Pd2AuSn (P4/mmm), Cd on the Sn site (Cd_Sn), 1 in 8
functional: HSE06 hybrid DFT
density of states within about 0.4 eV of the Fermi level: 0.346 states/eV per atom

TiSi2 (titanium disilicide) (P3_212), Zn on the Si site (Zn_Si), 1 in 18
functional: r2SCAN meta-GGA
density of states within about 0.4 eV of the Fermi level: 0.461 states/eV per atom